First-principles data

r2SCAN+rVV10//rev-vdW-DF2 run on Si3H8 adsorbed on the N(CH3)2-precovered Si-terminated Mo3Si(110) surface (3.7 N(CH3)2/nm²), 1.35 nm² cell (remark: the same calculation in rev-vdW-DF2 missed its lab check on clean surfaces; the layer rearranges into a higher form than its reference, and a lower one may exist; an adsorbate has partly split; the search may have missed a lower arrangement of the layer) finished: adsorption energy ΔE_ads (exothermic negative) = -1.76 eV
HSE06-D3//r2SCAN+rVV10 run on MgCp2 adsorbed on bare GaAs(110), coverage 0.74 per nm², intact (remark: the same calculation in r2SCAN+rVV10 missed its lab check; partly dissociated, with a bond stretched by over 18%) finished: adsorbate binding energy E_b (more negative = stronger binding) = -1.30 eV
r2SCAN+rVV10//rev-vdW-DF2 run on Ta(CH3)3Cl2 adsorbed on Al-terminated Al3Ta(110) precovered with 7.2 CH3 per nm², 1.4 nm² cell (remark: the same calculation in rev-vdW-DF2 missed its lab check on clean surfaces; the layer has a lower arrangement that the search missed) finished: adsorption energy ΔE_ads (exothermic negative) = -0.46 eV
r2SCAN+rVV10//rev-vdW-DF2 run on atomic Cl adsorbed on Ir(111) precovered with 3.9 N per nm², 1.03 nm² cell (remark: the same calculation in rev-vdW-DF2 missed its lab check on clean surfaces) finished: adsorption energy ΔE_ads (exothermic negative) = -3.03 eV, weakening of adsorption relative to the clean surface (positive if weaker) = 0.37 eV
r2SCAN+rVV10//rev-vdW-DF2 run on CH3CH(CH3)OH adsorbed on Mo(110) precovered with 10.7 CO per nm², 1.12 nm² cell (remark: the same calculation in rev-vdW-DF2 missed its lab check on clean surfaces) finished: adsorption energy ΔE_ads (exothermic negative) = -0.26 eV
r2SCAN+rVV10//rev-vdW-DF2 run on Ru(chd)(CO)3 adsorbed on Al-terminated RuAl(100) precovered with 22.3 Ru per nm², 1.61 nm² cell, chd: 1,3-cyclohexadiene (remark: the same calculation in rev-vdW-DF2 missed its lab check on clean surfaces; the surface itself rearranges; may include the slab's own magnetism; the layer rearranges into a higher form than its reference, and a lower one may exist; an adsorbate's ring lies on the surface, and has nearly left its metal; it may split as it lands; the search may have missed a lower arrangement of the layer) finished: adsorption energy ΔE_ads (exothermic negative) = -5.44 eV
optB88-vdW//rev-vdW-DF2 run on Si3H8 adsorbed on Si-terminated NbSi2(10-12) precovered with 9.1 Cl per nm², 1.53 nm² cell (remark: the same calculation in rev-vdW-DF2 missed its lab check on clean surfaces; the surface itself rearranges; an adsorbed state may be short-lived; it may split as it lands; the layer has a lower arrangement that the search missed; the search may have missed a lower arrangement of the layer; may include a further rebuilding of the surface) finished: adsorption energy ΔE_ads (exothermic negative) = -0.68 eV
r2SCAN+rVV10 run on PH3 adsorbed on chlorinated α-Al2O3(0001), with 5.1 terminal Cl and 5.1 bridging OH per nm², coverage 0.73 per nm², intact (remark: not checked against measurements) finished: adsorbate binding energy E_b (more negative = stronger binding) = -0.43 eV